a shorted capacitor of tetragonal (P4mm) KNbO3 (001) between V(001) electrodes, 16 cation planes thick, ending in NbO2 below and KO above, bcc V strained to fit the film, abrupt single-domain model / r²SCAN+rVV10 (remark: not checked against measurements) / lower principal strain of the electrode to fit the film (positive if tensile) -5.8 % / higher principal strain of the electrode to fit the film (positive if tensile) -5.8 %